DFT results

| compound | symmetry | case | method | remark | result |
|---|---|---|---|---|---|
| NbPbAs | P4/nmm | - | hybrid DFT (HSE06) | - | calculated band gap 0.0 eV |
| SbGaSeTe2 | R3m | P = 2 GPa | vdW-DF-C09 | - | density of states within about 0.2 eV of the Fermi energy 0.196 states/eV per atom |
| AgCu2MnSe4 | Fmm2 | - | DFT (PBEsol) | - | magnetic moment 0.3 μ_B/atom |
| Nb2MoO8 | Cmm2 | at 7.5 GPa | GW (G0W0@r2SCAN) | - | calculated Eg^dir 2.921 eV |
| Mg3HgSSe3 | Pm | - | M06-HF | - | calculated band gap 6.9 eV |
| Sn4SO7 | R3 | - | hybrid DFT (HSE06) | - | average volume per atom 12 Å3/atom |
| Rb2AgAuH6 | I4/mmm | - | PET-MAD-S 1.6 (machine-learned potential) | without LO-TO splitting | highest-frequency Γ mode without LO–TO splitting 1900 cm-1 |
| IrBO3 | R-3c | - | hybrid DFT (HSE06) | - | calculated Eg^dir 3.609 eV |